DFT results

| compound | space group | system | method | remark | result |
|---|---|---|---|---|---|
| BiS₃Sb | Pnma | - | r²SCAN+rVV10 | - | net magnetization 0.00 μ_B/atom |
| Cu₆NaO₁₈Rh₉ | C2/m | - | r²SCAN | - | computed VBM–CBM gap 0.00 eV |
| As₃Hf₂Na₂S₂Sc | I4/mmm | - | r²SCAN+rVV10 | - | bulk elastic modulus 74 GPa |
| KO₄Ti₅ | P6₃mc | - | r²SCAN+rVV10 | - | net magnetization 0.00 μ_B/atom |
| Al₂Cd₂O₅ (301̄) surface | Cc | - | r²SCAN | may be polar | specific surface energy 1.35 J/m2 |
| AlAs₄In₃ (110) surface | P4̄3m | - | r²SCAN+rVV10 | - | depth of the conduction band minimum below the vacuum level in semilocal DFT 4.34 eV; ionization energy (IE) calculated with a semilocal XC functional 5.26 eV |
| Ni4GaSi7 | P-43m | - | LDA | - | shear modulus G 68 GPa; elastic modulus 180 GPa |
| CaGe₃O₉Th | R3̄ | - | DD-r²SCANH with spin-orbit coupling | - | excess of the smallest direct bandgap over the fundamental bandgap at the DD-r2SCANH level 0.24 eV |
| Au₄CuK | Cmmm | - | r²SCAN | - | net magnetization 0.00 μ_B/atom |
| Br₄CsTl | P2₁/c | - | HSE | - | computed min. direct gap 2.84 eV |
| BC₁₃Cs₂Ni₃Te₄ | P6̄ | - | r²SCAN | - | ΔHf -0.20 eV/atom |
| alpha-IrNa₂O₃ | - | - | r²SCAN | the magnetic order is undecided | net magnetization 0.00 μ_B/atom |
| O₃₆SiZr₃₆ (130) surface | Cm | - | GGA-PBEsol | - | specific surface energy 1.61 J/m2 |
| Al₂CaNa₂O₁₂P₂Si | I4₁/acd | - | r²SCAN | - | net magnetization 0.00 μ_B/atom |
| LiSr4AgAs2Te2 | Pmmn | neutral Te vacancy, Te-rich | r²SCAN+rVV10 | - | defect formation enthalpy ΔHf 4.44 eV |
| AlIn₂N₃ | Cmc2₁ | point defect Vac_N | a hydrogen-like model (on r²SCAN+rVV10's band mass) | a hydrogen-like estimate | depth of the defect donor level below the conduction band edge (DD-RSH-CAM functional) 0.02 eV |